Calculated properties

r²SCAN+rVV10 with HSE06 band edges run on Ag(111)/CaF2(110) stack finished: φ_Bn = 4.55 eV
r²SCAN with HSE06 band edges run on BaSi on Si(111), with segregated S (remark: this method failed its lab check) finished: φ_Bn = 0.64 eV, φ_Bp = 0.48 eV
DFT-r2SCAN run on ZrO2–crystalline Mo3YC4 interface (remark: a learned potential made the glass; this method failed its lab check) finished: effective work function of the metal on the dielectric = 3.655 eV
DFT-r2SCAN run on Zr3Sr on amorphous HfO2 (remark: a learned potential made the glass) finished: separated-electrode WF = 2.762 eV, unrelaxed W_sep = 2.808 J/m²
r²SCAN+rVV10 run on Rh(001)/α-cristobalite-structured SiO2(001) stack finished: interfacial spacing d = 1.52 Å
r²SCAN+rVV10 run on AlSb(110)/Mg3NF3(100) interface finished: ideal work of separation (W_sep) = 0.74 J/m², shortest interatomic distance across the interface = 1.97 Å, interface dipole potential = 2.06 eV
r²SCAN+rVV10 with HSE06 band edges run on I4mm Pb2ZrTiO6(110) [perovskite (100)] on Ibam SiSe2(010) finished: valence band lineup (Pb2ZrTiO6 measured from SiSe2) = 1.23 eV
r²SCAN+rVV10 with HSE06 band edges run on Ga2AsP(100) [zincblende (110)] covered by RuSi(110) finished: valence band lineup (RuSi measured from Ga2AsP) = 0.43 eV, conduction band lineup (RuSi measured from Ga2AsP) = -0.63 eV
r²SCAN+rVV10 run on monoclinic HfO2(10-1)/SiO2(100) [P4_12_12] interface finished: shortest interatomic distance across the interface = 1.63 Å, interface dipole potential = -5.48 eV
DFT-r2SCAN run on GaAs(110)/Ag3Sn interface finished: interfacial energy γ = 0.84 J/m²
r²SCAN with HSE06 band edges run on GaN(000-1)/IrGa interface (remark: this method failed its lab check) finished: φ_Bn = 1.21 eV, φ_Bp = 1.94 eV
r²SCAN with hybrid band edges run on Lu2O3/InGaSb2 (remark: a learned potential made the glass; this method failed its lab check) finished: conduction band lineup (Lu2O3 measured from InGaSb2) = 2.675 eV, valence band lineup (InGaSb2 measured from Lu2O3) = 2.699 eV
DFT-r2SCAN run on AgZn on InGaP2(001) finished: interfacial energy γ = 0.52 J/m²
r²SCAN+rVV10 with HSE06 band edges run on InP(110) contacted by Fe3O4(110) (remark: this method failed a lab check: a barrier's change between two metals on one substrate) finished: φ_Bn = 0.79 eV, φ_Bp = 0.59 eV
r²SCAN+rVV10 with HSE06 band edges run on In4Sn3O12(01-1) contacted by δ-NbN(100) (remark: this method failed a lab check: a barrier's change between two metals on one substrate) finished: φ_Bn = -0.44 eV, φ_Bp = 3.22 eV
r²SCAN+rVV10 with HSE06 band edges run on MnTe(0001) covered by Ag5SbS4(110) finished: valence band lineup (Ag5SbS4 measured from MnTe) = -0.78 eV, conduction band lineup (Ag5SbS4 measured from MnTe) = -0.36 eV
DFT-r2SCAN run on Rh on AlN(10-10) finished: interfacial energy γ = 2.54 J/m²
r²SCAN+rVV10 with HSE06 band edges run on AlInAs2(100) [zincblende (110)] contacted by TiTc(100) (remark: this method failed a lab check: a barrier's change between two metals on one substrate) finished: φ_Bn = 0.63 eV, φ_Bp = 0.77 eV
r²SCAN+rVV10 with HSE06 band edges run on Y2O3(110) covered by La2O2S(0001) finished: valence band lineup (La2O2S measured from Y2O3) = 0.96 eV, conduction band lineup (La2O2S measured from Y2O3) = -0.63 eV
r²SCAN with HSE06 band edges run on TiAl on InAs(001) (remark: this method failed a lab check: a barrier's change between two contacts on one III–V crystal; this method failed a lab check: a barrier's change between two nitrides or other such compounds on Si or Ge) finished: φ_Bn = -0.52 eV, φ_Bp = 0.77 eV
r²SCAN+rVV10 run on NdTe(100)/PtCoO2(11-20) interface finished: ideal work of separation (W_sep) = 2.56 J/m², shortest interatomic distance across the interface = 2.27 Å, contact potential = -1.60 eV
r²SCAN+rVV10 run on Sr(111)/Al-terminated Ti2AlC(0001) stack finished: separation work = 1.49 J/m², work of adhesion (capped at twice the metal surface energy) = 0.86 J/m², equilibrium contact angle = 0 deg, interfacial spacing d = 2.63 Å
r²SCAN+rVV10 with HSE06 band edges run on F-43m InP(110) on I-42d CuGaS2(110) finished: valence band lineup (InP measured from CuGaS2) = 0.14 eV, conduction band lineup (InP measured from CuGaS2) = -0.66 eV
r²SCAN with hybrid band edges run on Zr0.8Sm0.2O1.38N0.35/4H-SiC (remark: a learned potential made the glass; this method failed a lab check: barrier for electrons; 4f levels left out) finished: conduction band lineup (Zr0.8Sm0.2O1.38N0.35 measured from 4H-SiC) = -0.176 eV